Simulation summary

DFT (r2SCAN) predicts that interstitial H in HfB2 [P6/mmm] (most stable site, H next to 1 B, H taken from H2 gas) (remark: not checked against measurements) has a solution energy without ZPE correction of 1.73 eV and a dissolution energy including zero-point vibrational energy of 1.86 eV.

DFT (r2SCAN) gives an additional Co atom in BPSG containing three B and two P atoms for every 14 Si atoms (charge 0, mean over cells' lowest sites) (remark: not checked against measurements; the glass is a bond-switching model) a dissolution energy relative to bulk Co of 2.18 eV and an E_sol (ref. free Co atom) of -2.45 eV.

r2SCAN+rVV10 gives one triplet O2 molecule in amorphous SiOₓ with x = 1.5 (modelled as Si44O66) (at one cell's lowest site, centred 3.03 Å from the nearest atom of the undisturbed glass, closest contact O to O 3.10 Å) (remark: not checked against measurements; the glass is a bond-switching model; the search can miss sites where the gas takes an electron or reacts) an insertion energy (from the gas phase, negative when bound) of -0.29 eV and a zero-point energy (ZPE) contribution to the energy of solution of 0.02 eV.

PBEsol on r2SCAN geometries predicts that an extra Ag atom in organosilicate glass (SiCOH) with CH2 as a quarter of its bridges (charge -1, Fermi level at mid-gap, mean over cells' lowest sites) (remark: not checked against measurements; the glass is a bond-switching model) has a dissolution energy relative to bulk Ag of 3.22 eV and an E_sol (ref. free Ag atom) of 0.13 eV.